GdRuGe [#62]; r²SCAN; N_5d(EF) of Gd in states/(eV·Gd atom) 0.51; N_4f(EF) of Gd in states/(eV·Gd atom) 0.040; N_4d(EF) of Ru in states/(eV·Ru atom) 0.71; N_4s(EF) of Ge in states/(eV·Ge atom) 0.022; N_4p(EF) of Ge in states/(eV·Ge atom) 0.40
Yb [P63/mmc]; r²SCAN; N_5d(EF) of Yb in states/(eV·Yb atom) 0.73; N_4f(EF) of Yb in states/(eV·Yb atom) 0.34
NdCoC2 [#9]; r²SCAN; N_5d(EF) of Nd in states/(eV·Nd atom) 0.13; N_3d(EF) of Co in states/(eV·Co atom) 0.34; N_2p(EF) of C in states/(eV·C atom) 0.057
CsCl-type ZrZn; r²SCAN; N_4d(EF) of Zr in states/(eV·Zr atom) 0.23; N_3d(EF) of Zn in states/(eV·Zn atom) 0.004
TiVGa2 [#123]; r²SCAN; N_3d(EF) of Ti in states/(eV·Ti atom) 0.55; N_3d(EF) of V in states/(eV·V atom) 0.72; N_4s(EF) of Ga in states/(eV·Ga atom) 0.006; N_4p(EF) of Ga in states/(eV·Ga atom) 0.10
Hf3Cu2Ga4 [#12]; r²SCAN; N_5d(EF) of Hf in states/(eV·Hf atom) 0.72; N_3d(EF) of Cu in states/(eV·Cu atom) 0.13; N_4s(EF) of Ga in states/(eV·Ga atom) 0.009; N_4p(EF) of Ga in states/(eV·Ga atom) 0.18
CaNiAl4 [#63]; r²SCAN; N_3d(EF) of Ca in states/(eV·Ca atom) 0.28; N_3d(EF) of Ni in states/(eV·Ni atom) 0.25; N_3p(EF) of Al in states/(eV·Al atom) 0.25
SrSbS3 [#62]; r²SCAN; N_4d(EF) of Sr in states/(eV·Sr atom) 0.037; N_5s(EF) of Sb in states/(eV·Sb atom) 0.26; N_5p(EF) of Sb in states/(eV·Sb atom) 0.050; N_3p(EF) of S in states/(eV·S atom) 0.28
ScTiIr2 [P4/mmm]; r²SCAN; N_3d(EF) of Sc in states/(eV·Sc atom) 0.25; N_3d(EF) of Ti in states/(eV·Ti atom) 1.35; N_5d(EF) of Ir in states/(eV·Ir atom) 0.73
Li8Pb3 [#166]; r²SCAN; N_6s(EF) of Pb in states/(eV·Pb atom) 0.015; N_6p(EF) of Pb in states/(eV·Pb atom) 0.58
SrNi4Sn6 [#121]; r²SCAN; N_4d(EF) of Sr in states/(eV·Sr atom) 0.37; N_3d(EF) of Ni in states/(eV·Ni atom) 0.62; N_5s(EF) of Sn in states/(eV·Sn atom) 0.11; N_5p(EF) of Sn in states/(eV·Sn atom) 0.36
RaAsF [#63]; r2SCAN+rVV10; N_6d(EF) of Ra in states/(eV·Ra atom) 0.085; N_4s(EF) of As in states/(eV·As atom) 0.031; N_4p(EF) of As in states/(eV·As atom) 0.38; N_2p(EF) of F in states/(eV·F atom) 0.006
Ag9Au4Zn11 [Cmmm]; r²SCAN; N_4d(EF) of Ag in states/(eV·Ag atom) 0.034; N_5d(EF) of Au in states/(eV·Au atom) 0.055; N_3d(EF) of Zn in states/(eV·Zn atom) 0.005
Chevrel-phase BaMo6Se8; r²SCAN; N_5d(EF) of Ba in states/(eV·Ba atom) 0.12; N_4d(EF) of Mo in states/(eV·Mo atom) 0.85; N_4p(EF) of Se in states/(eV·Se atom) 0.32
Sr6Pd2Cu [#12]; r2SCAN+rVV10; N_4d(EF) of Sr in states/(eV·Sr atom) 0.50; N_4d(EF) of Pd in states/(eV·Pd atom) 0.038; N_3d(EF) of Cu in states/(eV·Cu atom) 0.022
Hf2Co2In [#71]; r²SCAN; N_5d(EF) of Hf in states/(eV·Hf atom) 0.72; N_3d(EF) of Co in states/(eV·Co atom) 0.41; N_5s(EF) of In in states/(eV·In atom) 0.013; N_5p(EF) of In in states/(eV·In atom) 0.25
LaIr2B2N [#139]; r²SCAN; N_5d(EF) of La in states/(eV·La atom) 0.24; N_4f(EF) of La in states/(eV·La atom) 0.035; N_5d(EF) of Ir in states/(eV·Ir atom) 0.17; N_2p(EF) of B in states/(eV·B atom) 0.091; N_2p(EF) of N in states/(eV·N atom) 0.074
Ta5V5Si6 [#38]; r²SCAN; N_5d(EF) of Ta in states/(eV·Ta atom) 0.73; N_3d(EF) of V in states/(eV·V atom) 0.76; N_3p(EF) of Si in states/(eV·Si atom) 0.068
CrPd5Sb [#123]; r²SCAN; N_3d(EF) of Cr in states/(eV·Cr atom) 1.34; N_4d(EF) of Pd in states/(eV·Pd atom) 0.29; N_5s(EF) of Sb in states/(eV·Sb atom) 0.086; N_5p(EF) of Sb in states/(eV·Sb atom) 0.33
Ba5Cd2Sb5F [#63]; r2SCAN+rVV10; N_5d(EF) of Ba in states/(eV·Ba atom) 0.037; N_4d(EF) of Cd in states/(eV·Cd atom) 0.001; N_5s(EF) of Sb in states/(eV·Sb atom) 0.004; N_5p(EF) of Sb in states/(eV·Sb atom) 0.070; N_2p(EF) of F in states/(eV·F atom) 0.00
Nb2NiSe5 [#63]; r2SCAN+rVV10; N_3d(EF) of Ni in states/(eV·Ni atom) 0.27; N_4d(EF) of Nb in states/(eV·Nb atom) 0.39; N_4p(EF) of Se in states/(eV·Se atom) 0.10
Sr5Si3H [I4/mcm]; r²SCAN; N_4d(EF) of Sr in states/(eV·Sr atom) 0.32; N_3p(EF) of Si in states/(eV·Si atom) 0.77; N_1s(EF) of H in states/(eV·H atom) 0.004
BaGa2Bi2 [I4/mmm]; r2SCAN+rVV10; N_5d(EF) of Ba in states/(eV·Ba atom) 0.22; N_4s(EF) of Ga in states/(eV·Ga atom) 0.080; N_4p(EF) of Ga in states/(eV·Ga atom) 0.17; N_6s(EF) of Bi in states/(eV·Bi atom) 0.025; N_6p(EF) of Bi in states/(eV·Bi atom) 0.33
MgZr2Zn2 [#127]; r²SCAN; N_4d(EF) of Zr in states/(eV·Zr atom) 1.02; N_3d(EF) of Zn in states/(eV·Zn atom) 0.018
BaAu4As3 [P4/mmm]; r²SCAN; N_5d(EF) of Ba in states/(eV·Ba atom) 0.24; N_5d(EF) of Au in states/(eV·Au atom) 0.11; N_4s(EF) of As in states/(eV·As atom) 0.018; N_4p(EF) of As in states/(eV·As atom) 0.36
Ti3CrRu4 [#123]; r²SCAN; N_3d(EF) of Ti in states/(eV·Ti atom) 0.22; N_3d(EF) of Cr in states/(eV·Cr atom) 0.68; N_4d(EF) of Ru in states/(eV·Ru atom) 0.19
La2MgRh4Ga3 [#115]; r²SCAN; N_5d(EF) of La in states/(eV·La atom) 0.54; N_4f(EF) of La in states/(eV·La atom) 0.060; N_4d(EF) of Rh in states/(eV·Rh atom) 0.31; N_4s(EF) of Ga in states/(eV·Ga atom) 0.055; N_4p(EF) of Ga in states/(eV·Ga atom) 0.39
Zr3CuC [#63]; r²SCAN; N_4d(EF) of Zr in states/(eV·Zr atom) 0.63; N_3d(EF) of Cu in states/(eV·Cu atom) 0.11; N_2p(EF) of C in states/(eV·C atom) 0.069
In2Se [#12]; r2SCAN+rVV10; N_5s(EF) of In in states/(eV·In atom) 0.080; N_5p(EF) of In in states/(eV·In atom) 0.24; N_4p(EF) of Se in states/(eV·Se atom) 0.11
HfZr9Zn2 [#123]; r²SCAN; N_5d(EF) of Hf in states/(eV·Hf atom) 0.69; N_4d(EF) of Zr in states/(eV·Zr atom) 0.97; N_3d(EF) of Zn in states/(eV·Zn atom) 0.010
La3Mn2Ge7 [#65]; r²SCAN; N_5d(EF) of La in states/(eV·La atom) 0.61; N_4f(EF) of La in states/(eV·La atom) 0.12; N_3d(EF) of Mn in states/(eV·Mn atom) 0.86; N_4s(EF) of Ge in states/(eV·Ge atom) 0.062; N_4p(EF) of Ge in states/(eV·Ge atom) 0.36
Ta2V3B2 [C2/m]; r²SCAN; N_5d(EF) of Ta in states/(eV·Ta atom) 0.57; N_3d(EF) of V in states/(eV·V atom) 0.97; N_2p(EF) of B in states/(eV·B atom) 0.090